Simulation summary

Crystal; Space group; System; Theory; Computed E_gap [eV]
KSnH; Ama2; (100) surface, 11.7 Å film; HSE06 hybrid DFT; 0.40